DFT results

crystal	symmetry	functional	result
Rb2MnZr2Se6	C2/m	r2SCAN+rVV10	electron density of states mass 2.3 m_e; effective density of conduction states at 300 K 8.5e+19 per cm³; distance to the next conduction band of its spin 0.00 eV; hole mass 2.8 m_e; hole density of states mass 6.6 m_e; effective density of valence states at 300 K 4.3e+20 per cm³
GeRuS	Pmn21	r²SCAN	electron density of states mass 2.8 m_e; effective density of conduction states at 300 K 1.2e+20 per cm³; distance to the next conduction band 0.04 eV; hole mass 1.4 m_e; hole density of states mass 2.5 m_e; effective density of valence states at 300 K 9.9e+19 per cm³
C10H4ClNO2S2	Pnma	r2SCAN+rVV10	electron density of states mass 5.5 m_e; effective density of conduction states at 300 K 3.2e+20 per cm³; distance to the next conduction band 0.00 eV; hole mass 2.3 m_e; hole density of states mass 2.1 m_e; effective density of valence states at 300 K 7.8e+19 per cm³
Sr2CuSbS5	Cmc2_1	r²SCAN	electron density of states mass 3.0 m_e; effective density of conduction states at 300 K 1.3e+20 per cm³; distance to the next conduction band 0.15 eV; hole mass 1.3 m_e; hole density of states mass 3.1 m_e; effective density of valence states at 300 K 1.4e+20 per cm³
Mg4MnS5	C2/m	r²SCAN	electron density of states mass 5.0 m_e; effective density of conduction states at 300 K 2.8e+20 per cm³; distance to the next conduction band of its spin 0.02 eV; hole mass 2.8 m_e; hole density of states mass 4.3 m_e; effective density of valence states at 300 K 2.3e+20 per cm³
NaSr2GaP3	C2/m	r²SCAN	electron density of states mass 1.1 m_e; effective density of conduction states at 300 K 2.7e+19 per cm³; distance to the next conduction band 0.68 eV; hole mass 0.53 m_e; hole density of states mass 1.0 m_e; effective density of valence states at 300 K 2.6e+19 per cm³
SiAsCl	R3m	r2SCAN+rVV10	electron density of states mass 1.7 m_e; effective density of conduction states at 300 K 5.4e+19 per cm³; distance to the next conduction band 0.46 eV; hole mass 0.52 m_e; hole density of states mass 1.8 m_e; effective density of valence states at 300 K 6.3e+19 per cm³
ordered Ba0.5Ca0.5S	P6_3/mmc	r2SCAN+rVV10	electron density of states mass 1.4 m_e; effective density of conduction states at 300 K 4.1e+19 per cm³; distance to the next conduction band 0.64 eV; hole mass 0.60 m_e; hole density of states mass 0.71 m_e; effective density of valence states at 300 K 1.5e+19 per cm³
Rb4Mg2PbSn	Amm2	r²SCAN	electron density of states mass 0.13 m_e; effective density of conduction states at 300 K 1.2e+18 per cm³; distance to the next conduction band 0.15 eV; hole mass 1.4 m_e; hole density of states mass 1.7 m_e; effective density of valence states at 300 K 5.7e+19 per cm³
(NH4)2NbCl6	Fm-3m	r2SCAN+rVV10	electron density of states mass 2.4 m_e; effective density of conduction states at 300 K 9.4e+19 per cm³; distance to the next conduction band of its spin 0.00 eV; distance to the conduction bottom of the other spin 0.47 eV; hole mass 4.6 m_e; hole density of states mass 7.7 m_e
K2NiF4-type K2FeF4	-	r2SCAN+U	electron density of states mass 0.56 m_e; effective density of conduction states at 300 K 1e+19 per cm³; distance to the next conduction band of its spin 0.50 eV; hole density of states mass 24 m_e; effective density of valence states at 300 K 2.9e+21 per cm³; distance to the next valence band of its spin 1.84 eV
FrGa(SeO4)2	C2/m	r²SCAN	electron density of states mass 0.55 m_e; effective density of conduction states at 300 K 1e+19 per cm³; distance to the next conduction band 1.33 eV; hole mass 4.1 m_e; hole density of states mass 6.5 m_e; effective density of valence states at 300 K 4.1e+20 per cm³
RaMn2F6	P-31m	r2SCAN+U	electron density of states mass 0.31 m_e; effective density of conduction states at 300 K 4.4e+18 per cm³; distance to the next conduction band of its spin 2.91 eV; distance to the conduction bottom of the other spin 0.58 eV; hole mass 13 m_e; hole density of states mass 11 m_e
NaLuMo2O8	I-4	r²SCAN	electron density of states mass 3.7 m_e; effective density of conduction states at 300 K 1.8e+20 per cm³; distance to the next conduction band 0.46 eV; hole mass 3.2 m_e; hole density of states mass 6.2 m_e; effective density of valence states at 300 K 3.8e+20 per cm³
ruthenium tetraoxide	C2/c	r2SCAN+rVV10	electron density of states mass 2.8 m_e; effective density of conduction states at 300 K 1.2e+20 per cm³; distance to the next conduction band 0.02 eV; hole mass 5.2 m_e; hole density of states mass 11 m_e; effective density of valence states at 300 K 9.2e+20 per cm³
RaLuF5	C2/c	r²SCAN	electron density of states mass 0.46 m_e; effective density of conduction states at 300 K 7.7e+18 per cm³; distance to the next conduction band 1.11 eV; hole mass 30 m_e; hole density of states mass 23 m_e; effective density of valence states at 300 K 2.9e+21 per cm³
KHgP3O9	P2_12_12_1	r²SCAN	electron density of states mass 0.87 m_e; effective density of conduction states at 300 K 2e+19 per cm³; distance to the next conduction band 0.19 eV; hole mass 9.4 m_e; hole density of states mass 12 m_e; effective density of valence states at 300 K 1.1e+21 per cm³
cubic double perovskite strontium aluminum niobate	-	r²SCAN	electron density of states mass 3.5 m_e; effective density of conduction states at 300 K 1.7e+20 per cm³; distance to the next conduction band 0.00 eV; hole mass 1.8 m_e; hole density of states mass 5.1 m_e; effective density of valence states at 300 K 2.9e+20 per cm³
dibismuth trisulfate	P2_1/c	r²SCAN	electron density of states mass 2.2 m_e; effective density of conduction states at 300 K 8.1e+19 per cm³; distance to the next conduction band 0.01 eV; hole mass 5.0 m_e; hole density of states mass 4.6 m_e; effective density of valence states at 300 K 2.4e+20 per cm³
NpIBrF	R3m	r2SCAN+rVV10	electron density of states mass 20 m_e; effective density of conduction states at 300 K 2.3e+21 per cm³; distance to the next conduction band of its spin 0.08 eV; distance to the conduction bottom of the other spin 0.72 eV; hole mass 36 m_e; hole density of states mass 20 m_e
YCuSe2	P3m1	r²SCAN	electron density of states mass 2.2 m_e; effective density of conduction states at 300 K 8.2e+19 per cm³; distance to the next conduction band 1.91 eV; hole mass 0.58 m_e; hole density of states mass 1.0 m_e; effective density of valence states at 300 K 2.6e+19 per cm³
CaBiGaO5	C2/c	r²SCAN	electron density of states mass 0.39 m_e; effective density of conduction states at 300 K 6.1e+18 per cm³; distance to the next conduction band 1.93 eV; hole mass 3.0 m_e; hole density of states mass 3.8 m_e; effective density of valence states at 300 K 1.9e+20 per cm³
C12H10Cl2NNaO5	P-1	r2SCAN+rVV10	electron density of states mass 5.8 m_e; effective density of conduction states at 300 K 3.5e+20 per cm³; distance to the next conduction band 0.18 eV; hole mass 5.1 m_e; hole density of states mass 4.7 m_e; effective density of valence states at 300 K 2.6e+20 per cm³
Y2AtCl2	C2/m	r2SCAN+rVV10	electron density of states mass 3.1 m_e; effective density of conduction states at 300 K 1.3e+20 per cm³; distance to the next conduction band 0.02 eV; hole mass 9.0 m_e; hole density of states mass 10 m_e; effective density of valence states at 300 K 8.2e+20 per cm³
K2AgTaS4	Fddd	r2SCAN+rVV10	electron density of states mass 3.0 m_e; effective density of conduction states at 300 K 1.3e+20 per cm³; distance to the next conduction band 0.00 eV; hole mass 1.5 m_e; hole density of states mass 2.5 m_e; effective density of valence states at 300 K 1e+20 per cm³
CsNaMg2As2	P4mm	r2SCAN+rVV10	electron density of states mass 0.18 m_e; effective density of conduction states at 300 K 1.9e+18 per cm³; distance to the next conduction band 1.07 eV; hole mass 0.77 m_e; hole density of states mass 2.8 m_e; effective density of valence states at 300 K 1.2e+20 per cm³
BaSrSi	F-43m	r²SCAN	electron density of states mass 3.1 m_e; effective density of conduction states at 300 K 1.4e+20 per cm³; distance to the next conduction band 1.26 eV; hole mass 1.2 m_e; hole density of states mass 5.8 m_e; effective density of valence states at 300 K 3.5e+20 per cm³
Na2PtH4	I4/mmm	r²SCAN	electron density of states mass 0.58 m_e; effective density of conduction states at 300 K 1.1e+19 per cm³; distance to the next conduction band 2.41 eV; hole mass 3.2 m_e; hole density of states mass 9.4 m_e; effective density of valence states at 300 K 7.3e+20 per cm³
K3PdIn3O8	R-3m	r²SCAN	electron density of states mass 2.5 m_e; effective density of conduction states at 300 K 9.9e+19 per cm³; distance to the next conduction band 0.55 eV; hole mass 1.9 m_e; hole density of states mass 3.3 m_e; effective density of valence states at 300 K 1.5e+20 per cm³
Na4CoTeO6	P2/c	r2SCAN+U	electron density of states mass 0.29 m_e; effective density of conduction states at 300 K 4e+18 per cm³; distance to the next conduction band of its spin 0.59 eV; distance to the conduction bottom of the other spin 0.07 eV; hole mass 16 m_e; hole density of states mass 13 m_e
ThS2	Fm-3m	r²SCAN	electron density of states mass 5.4 m_e; effective density of conduction states at 300 K 3.1e+20 per cm³; distance to the next conduction band 0.00 eV; hole mass 0.68 m_e; hole density of states mass 5.0 m_e; effective density of valence states at 300 K 2.8e+20 per cm³
C10H14B2CdCl4N2O4	P-1	r2SCAN+rVV10	electron density of states mass 4.0 m_e; effective density of conduction states at 300 K 2e+20 per cm³; distance to the next conduction band 0.06 eV; hole mass 2.9 m_e; hole density of states mass 7.3 m_e; effective density of valence states at 300 K 5e+20 per cm³